HSE06 ΔSCF on r2SCAN+rVV10 geometries predicts that a C atom (in a molecule with no bond to the surface; bonded to 3 H and C; one of 4 alike) of intact adsorbed Hf(NEtMe)4 on CH₃-terminated amorphous SiO₂ (4.1 Si-CH₃ nm⁻²) (coverage = 0.69/nm2) (remark: not checked against measurements; one small patch, and a learned potential made the glass) has a ΔBE(C 1s) vs. C bonded to 3 H and 1 C in Hf(NEtMe)4(g) of -0.80 eV.